Calculated properties

compound & symmetry & method & incompressibility [GPa] & experimental value \\
\hline
La$_2$PtRhP$_2$ & P$\bar{6}$m2, No. 187 & SevenNet-l3i5 (machine-learned potential) & 113 & - \\
AgSiAs & R3m, No. 160 & PET-OMat-S (machine-learned potential) & 56 & - \\
Ag$_2$CuMg & Pmm2, No. 25 & r2SCAN & 90 & - \\
TaBS & R$\bar{3}$m, No. 166 & rVV10 & 85 & - \\
HfNbN2 & P-3m1 & SevenNet-0 (machine-learned potential) & 298 & - \\
Sn5C3Ge2 & I-4m2 & r2SCAN & 90 & - \\
KMg2Cd2As3 & R-3m & PBEsol & 38 & - \\
ordered Hf$_{0.5}$Ti$_{1.5}$Al & P$\bar{3}$m1, No. 164 & PBEsol & 120 & - \\
Ag$_2$HPS$_4$ & P1, No. 1 & PBEsol & 31 & - \\
Hf$_2$CO & P4/nmm, No. 129 & HSE06 & 231 & - \\
ordered Hf$_2$Te$_{0.25}$Se$_{0.25}$S$_{0.5}$ & Imm2, No. 44 & SevenNet-l3i5 (machine-learned potential) & 110 & - \\
HfTi2SnC4 & P3m1 & SevenNet-0 (machine-learned potential) & 137 & - \\
ordered LiBa$_{0.5}$Ca$_{0.5}$As & P$\bar{3}$m1, No. 164 & optB88-vdW & 43 & - \\
RuGaGe & F$\bar{4}$3m, No. 216 & HSE06 & 146 & - \\
SrCu$_4$P$_2$ & R$\bar{3}$m, No. 166 & PET-OMat-S (machine-learned potential) & 90 & - \\
Mg$_3$P$_2$ (magnesium phosphide) & P$\bar{3}$m1, No. 164 & PET-OMAD-S (machine-learned potential) & 62 & - \\
Zr2Sn & I4/mcm & HSE06 & 113 & - \\
NaMgSb & F-43m & BEEF-vdW & 31 & - \\
ordered BaGe$_{0.5}$Si$_{0.5}$N$_2$ & I$\bar{4}$, No. 82 & MACE-MPA-0+D3(BJ) (machine-learned potential) & 114 & - \\
Fe$_3$Co$_4$Ge$_2$ & P$\bar{3}$m1, No. 164 & PBEsol & 214 & - \\
MgHg3O4 & I4/mmm & MACE-MPA-0 (machine-learned potential) & 103 & - \\
Ba2SbH & P4/nmm & PBEsol & 33 & - \\
MoV$_4$ & I4/m, No. 87 & PBEsol & 211 & - \\
CsLiCdTe2 & I-4m2 & PBEsol & 20 & - \\
MgIn$_2$TiO$_6$ & R3, No. 146 & PBEsol & 156 & - \\
TaNbW$_2$BC & P1, No. 1 & PET-OMat-S (machine-learned potential) & 246 & - \\
Sr2CN2ClBr & Cm & PBEsol & 44 & - \\
Ta$_4$Ni$_3$ & P6/mmm, No. 191 & PBEsol & 229 & - \\
AgRhS$_2$ & R$\bar{3}$m, No. 166 & SOGGA & 107 & - \\
YPdAg4 & F-43m & PBEsol & 114 & - \\
Sc4AgAl3 & I4/mmm & PBEsol & 84 & - \\
V$_2$CGe & R3m, No. 160 & SevenNet-0 (machine-learned potential) & 185 & V2CGe (MAX phase, P63/mmc): bulk modulus 165 GPa \\